First-principles data

B-La co-doped wurtzite AlN with 12.5% B and 12.5% La on the cation sites, σ = 0, single SQS configuration, Al₃₆B₆La₆N₄₈; r2SCAN+rVV10 (remark: this method missed its lab check); electromechanical coupling coefficient k_t²: 7.2 %
wurtzite AlN with Lu on 33.3% of the cation sites, (0001) film at -3% biaxial strain, one quasi-random Al32Lu16N48 cell; LDA (remark: the same calculation in r2SCAN+rVV10 missed its lab check); electromechanical coupling coefficient k_t²: 6.6 %
wurtzite Al0.75Sc0.25N with B on 12.5% of the cation sites, stress-free, one quasi-random Al30Sc12B6N48 cell; LDA (remark: the same calculation in r2SCAN+rVV10 missed its lab check); electromechanical coupling coefficient k_t²: 26.4 %
wurtzite GaN with La on 8.33% of the cation sites, (0001) film at +2% biaxial strain, one quasi-random Ga44La4N48 cell; r2SCAN (remark: not checked against measurements); electromechanical coupling coefficient k_t²: 3.4 %
Li-Si co-doped wurtzite AlN with 2.08% Li and 4.17% Si on the cation sites, σ = 0, single SQS configuration, Al₄₅Si₂LiN₄₈; r2SCAN (remark: the same calculation in r2SCAN+rVV10 missed its lab check); electromechanical coupling coefficient k_t²: 6.6 %
wurtzite GaN with Li on 8.33% of the cation sites and Ta on 8.33% of the cation sites, stress-free, one quasi-random Ga40Li4Ta4N48 cell; HSE06 (remark: not checked against measurements); electromechanical coupling coefficient k_t²: 1.6 %
wurtzite-type Al₀.₆₇Sc₀.₃₃N with lanthanum substituted on 16.7% of the cation sites, σ = 0, single SQS configuration, Al₂₄Sc₁₆La₈N₄₈; r2SCAN (remark: the same calculation in r2SCAN+rVV10 missed its lab check); electromechanical coupling coefficient k_t²: 12.0 %
wurtzite GaN in which Be replaces 6.25% of the cations and 2.08% of the N sites are left vacant for charge compensation, σ = 0, single SQS configuration, Ga₄₅Be₃N₄₇; PBEsol (remark: not checked against measurements); electromechanical coupling coefficient k_t²: 1.6 %
wurtzite-type Ga₀.₇₅Sc₀.₂₅N with aluminum substituted on 50% of the cation sites, σ = 0, single SQS configuration, Al₂₄Sc₁₂Ga₁₂N₄₈; PBEsol (remark: not checked against measurements); electromechanical coupling coefficient k_t²: 13.3 %
wurtzite-type Al₀.₆₇Sc₀.₃₃N with boron substituted on 16.7% of the cation sites, (0001) film, biaxial strain ε = +2%, one quasi-random cation arrangement in an Al₂₄Sc₁₆B₈N₄₈ cell; r2SCAN+rVV10 (remark: this method missed its lab check); electromechanical coupling coefficient k_t²: 23.9 %
wurtzite-type AlN with neodymium substituted on 16.7% of the cation sites, σ = 0, single SQS configuration, Al₄₀Nd₈N₄₈; r2SCAN (remark: the same calculation in r2SCAN+rVV10 missed its lab check); electromechanical coupling coefficient k_t²: 4.6 %
wurtzite Al₀.₇₅Sc₀.₂₅N in which Ca replaces 6.25% of the cations and 2.08% of the N sites are left vacant for charge compensation, σ = 0, single SQS configuration, Al₃₃Sc₁₂Ca₃N₄₇; r2SCAN (remark: the same calculation in r2SCAN+rVV10 missed its lab check); electromechanical coupling coefficient k_t²: 23.5 %
Ca-Si co-doped wurtzite Al₀.₇₅Sc₀.₂₅N with 2.08% Ca and 2.08% Si on the cation sites, σ = 0, single SQS configuration, Al₃₄Sc₁₂SiCaN₄₈; HSE06 (remark: the same calculation in r2SCAN+rVV10 missed its lab check); electromechanical coupling coefficient k_t²: 15.1 %
wurtzite-type GaN with dysprosium substituted on 33.3% of the cation sites, σ = 0, single SQS configuration, Ga₃₂Dy₁₆N₄₈; r2SCAN+rVV10 (remark: not checked against measurements); electromechanical coupling coefficient k_t²: 9.4 %
wurtzite-type GaN with indium substituted on 50% of the cation sites, σ = 0, single SQS configuration, Ga₂₄In₂₄N₄₈; LDA (remark: not checked against measurements); electromechanical coupling coefficient k_t²: 3.2 %
Li-Y co-doped wurtzite ZnO with 16.7% Li and 16.7% Y on the cation sites, σ = 0, single SQS configuration, Zn₃₂Li₈Y₈O₄₈; r2SCAN+rVV10 (remark: not checked against measurements); electromechanical coupling coefficient k_t²: 14.0 %